| Compound | Symmetry | System | Method | Result | observed |
|---|---|---|---|---|---|
| Na₂InAlTe₄ | I4̄ | - | r2SCAN+rVV10 | density 4.14 g/cm³; energy above competing phases 14 meV/atom; cohesive energy 3.09 eV/atom | - |
| beryllium aluminium oxide (BeAl₂O₄) | R3̄ | - | r2SCAN | density 2.94 g/cm³; energy above competing phases 47 meV/atom; cohesive energy 6.38 eV/atom | BeAl2O4 (chrysoberyl, Pnma): density = 3.7 g/cm³ (mineral specific gravity) |
| AlTiBO₅ | Pnnm | treated as non-magnetic | r2SCAN+U | density 3.37 g/cm³ | - |
| Zr₂Nb₃C₄O | R3̄m | - | r2SCAN | density 7.39 g/cm³; energy above competing phases 106 meV/atom; cohesive energy 7.56 eV/atom; states at Fermi level 0.33 per eV per atom | - |
| half-Heusler ZrPdPb | - | - | r2SCAN | density 10.07 g/cm³; energy above competing phases -106 meV/atom; cohesive energy 4.84 eV/atom | - |
| columbite-type nickel(II) metavanadate | - | - | r2SCAN+U | density 4.81 g/cm³; energy above competing phases 7 meV/atom | - |
| ordered In₀.₂₅Ga₀.₇₅N | Pmn2₁ | - | r2SCAN | density 6.39 g/cm³; energy above competing phases 18 meV/atom; cohesive energy 4.23 eV/atom | - |
| CdGa₄As₂Se₄ | C222 | - | r2SCAN+rVV10 | density 5.29 g/cm³; energy above competing phases 18 meV/atom; cohesive energy 3.37 eV/atom | - |